DFT results

We ran TASK on Y2Se3 (R-3c, no. 167) and found that its average electron effective mass is 0.87 m_e.
We ran PBEsol on SrGeF (R-3m, no. 166) and found that its average electron effective mass is 0.08 m_e.
When Be2Zn2TeSe3 (Pm, no. 6) is calculated with PBEsol, the average electron effective mass is 0.18 m_e.
We ran PBEsol on Cd5S4Se (I-4) and found that its average electron effective mass is 0.10 m_e.
When La2TaNbO8 (C2, no. 5) is calculated with optB88-vdW, the average electron effective mass is 2.77 m_e.
When orthorhombic perovskite MgTiO3 (Pnma) is calculated with rSCAN, the average electron effective mass is 0.97 m_e.
When Zn2WMoN4 (P-6m2, no. 187) is calculated with r2SCAN+SOC, the average electron effective mass is 0.49 m_e.
We ran HSE06+D3 on an isolated sheet of HfSeH2 (R-3m, no. 166) (layer number N = 1) and found that its average electron effective mass is 0.86 m_e.
When Ag2SiTe3 (Cc) is calculated with PBEsol (remark: doubtful: the gap is so narrow that the bands may be inverted), the average electron effective mass is 0.05 m_e.
We ran rev-vdW-DF2 on Ga8SeS7 (Cm, no. 8) and found that its average electron effective mass is 0.18 m_e.
We ran LDA on Al5Ga3P4As4 (Cm, no. 8) and found that its average electron effective mass is 0.22 m_e.
We ran PBEsol on Sb2OS2 (Cmc21, no. 36) and found that its average electron effective mass is 0.29 m_e.
When Cs4RuO4 (C2/m) is calculated with r2SCAN+rVV10, the average electron effective mass is 4.07 m_e.
We ran r2SCAN on Cu2AgInP2O8 (C2/m, no. 12) and found that its average electron effective mass is 0.56 m_e.
When RbKAuAs (Ama2, no. 40) is calculated with LDA, the average electron effective mass is 0.32 m_e.
We ran r2SCAN on In2Ga2S5Se (C2, no. 5) and found that its average electron effective mass is 0.08 m_e.
We ran PBEsol on La2C2N4ClF (Pm, no. 6) and found that its average electron effective mass is 2.19 m_e.
When Ba5Bi2O2 (C2/m, no. 12) is calculated with PBEsol, the average electron effective mass is 0.67 m_e.
When Ba2PN3 (Cmcm, no. 63) is calculated with PBEsol, the average electron effective mass is 0.54 m_e.
When an isolated sheet of WMoTe4 (Cmm2, no. 35) (layer number N = 1) is calculated with HSE06, the average electron effective mass is 0.37 m_e.
We ran TASK on GeSnSiC3 (P1, no. 1) (remark: doubtful: the gap is so narrow that the bands may be inverted) and found that its average electron effective mass is 0.29 m_e.
When an isolated sheet of YBr3 (R-3, no. 148) (3 monolayers) is calculated with r2SCAN+D3(BJ), the average electron effective mass is 1.24 m_e.
We ran r2SCAN on Cd3SSeTe (Cc, no. 9) and found that its average electron effective mass is 0.11 m_e.
We ran PBEsol on La3Si2CO9F3 (Amm2, no. 38) and found that its average electron effective mass is 0.73 m_e.
We ran BEEF-vdW on RbNa2TaSe4 (I-42m, no. 121) and found that its average electron effective mass is 0.98 m_e.
When LiCuZnHfS4 (P222, no. 16) is calculated with LDA, the average electron effective mass is 0.49 m_e.
When Sn5GeSi6N16 (P1, no. 1) is calculated with PBEsol, the average electron effective mass is 0.34 m_e.
We ran r2SCAN+D3(BJ) on an isolated sheet of WMoS2Se2 (Pmc21, no. 26) (layer number N = 1) and found that its average electron effective mass is 0.40 m_e.
When a sheet of MgPbBr4 (P2/m) (1 layer) is calculated with LDA, the average electron effective mass is 0.36 m_e.
We ran mBJ on SrY2O4 (Cmcm, no. 63) and found that its average electron effective mass is 0.84 m_e.
When PdSiSe3 (C2/m, no. 12) is calculated with mTASK, the average electron effective mass is 0.53 m_e.
We ran r2SCAN on Bi3Sb5O14 (P1, no. 1) and found that its average electron effective mass is 1.21 m_e.